{"compound": "CaSO4", "space_group": "P-6", "system": "compare: structure", "method": "RPBE against the same structure relaxed again", "RPBE energy above the lower-energy polymorph in the attempt's report [meV per atom]": 517}
{"compound": "LaBiSbO6", "space_group": "C2/c, #15", "method": "r2SCAN+rVV10", "volume [Å³/atom]": 13.4}
{"compound": "YMo2N5", "space_group": "C2", "method": "r2SCAN+rVV10", "calculated min. direct gap [eV]": 0.21}
{"compound": "Fe3IrO6 (10-11)", "space_group": "R-3, #148", "method": "DFT-r2SCAN", "remark": "may be polar", "surface energy [J/m²]": 1.38}
{"compound": "RbAl(SeO4)2 (10-10)", "space_group": "P-3, #147", "method": "DFT-r2SCAN", "surface energy [J/m²]": 0.51}
{"compound": "alpha-SnSe", "space_group": "Pnma", "method": "r2SCAN+rVV10", "calculated density [g/cm^3]": 6.04, "cohesive energy (E_coh) [eV per atom]": 3.56, "measured": "density 6.179 g/cm³, cohesive energy 619 kJ/mol, or 3.21 eV per atom (heats of formation)"}
{"compound": "Fe4Rh3Pd", "space_group": "Im-3m", "method": "DFT-r2SCAN", "compression modulus [GPa]": 203}
{"compound": "CaLaCo2Ni6B2", "space_group": "Cmmm, #65", "method": "DFT-r2SCAN", "calculated bandgap energy [eV]": 0.00}
{"compound": "Ca2CuIn", "space_group": "P21/m", "method": "DFT-r2SCAN", "volume [Å³/atom]": 26.7}
{"compound": "RbNaCoMnSe3", "space_group": "Cm", "method": "DFT-r2SCAN", "remark": "the magnetic order is undecided", "net magnetization [μB/atom]": 0.29}
{"compound": "MgScSbO5", "space_group": "P2_1/c, #14", "method": "r2SCAN+rVV10", "volume [Å³/atom]": 11.4}
{"compound": "LiCu2BP2O8(OH)2", "space_group": "C2/c, #15", "method": "DFT-r2SCAN", "maximum magnetic moment on an individual atom [μB]": 0.72, "volume magnetization μ0M [T]": 0.13, "energy of the lowest non-ferromagnetic order relative to the ferromagnetic state [meV per magnetic atom]": 1}
{"compound": "ordered Ge0.5Si0.5Se2", "space_group": "I-4c2, #120", "method": "r2SCAN+rVV10", "net magnetization [μB/atom]": 0.00}
{"compound": "BaFeTe3", "space_group": "Amm2, #38", "method": "DFT-r2SCAN", "remark": "the magnetic order is undecided", "maximum magnetic moment on an individual atom [μB]": 2.92, "volume magnetization μ0M [T]": 0.00, "abs(P(EF)) [%]": 0.00}
{"compound": "Ti5Mn7N2", "space_group": "I-4m2", "method": "DFT-r2SCAN", "volume [Å³/atom]": 12.8}
{"compound": "Cu3AuTe2", "space_group": "I4_132, #214", "method": "DFT-HSE06", "calculated min. direct gap [eV]": 0.37}
{"compound": "La2YCuO5", "space_group": "P2_1/m, #11", "method": "DFT-r2SCAN", "calculated density [g/cm^3]": 5.86, "cohesive energy (E_coh) [eV per atom]": 6.51}
{"compound": "HfSn2O6", "space_group": "P2_1/c, #14", "method": "r2SCAN+rVV10", "volume [Å³/atom]": 12.1}
{"compound": "Co2Al3Si", "space_group": "P4/nmm", "method": "DFT-r2SCAN", "shear modulus [GPa]": 24, "E-modulus [GPa]": 68}
{"compound": "BiTaO4", "space_group": "P-1", "method": "DFT-r2SCAN", "calculated density [g/cm^3]": 9.22, "signed distance to the hull of all other phases (positive above) [meV per atom]": 8, "cohesive energy (E_coh) [eV per atom]": 5.99, "measured": "BiTaO4 (phase not stated): density 9.149 g/cm³ (from XRD lattice parameters)"}
{"compound": "C14H6N6Se", "space_group": "P-1, #2", "method": "r2SCAN+D4", "compression modulus [GPa]": 16}
{"compound": "Fe3GaO6", "space_group": "P2_1/c, #14", "method": "r2SCAN+U", "calculated bandgap energy [eV]": 2.46}
{"compound": "ZrMnP2S", "space_group": "C2/m, #12", "method": "r2SCAN+rVV10", "maximum magnetic moment on an individual atom [μB]": 2.53, "volume magnetization μ0M [T]": 0.00, "abs(P(EF)) [%]": 0.00, "energy of the lowest non-ferromagnetic order relative to the ferromagnetic state [meV per magnetic atom]": -22}
{"compound": "Y2CoSe", "space_group": "Cmcm, #63", "method": "DFT-r2SCAN", "calculated density [g/cm^3]": 5.75, "signed distance to the hull of all other phases (positive above) [meV per atom]": 27, "cohesive energy (E_coh) [eV per atom]": 4.94, "DOS(EF) [per eV per atom]": 0.40}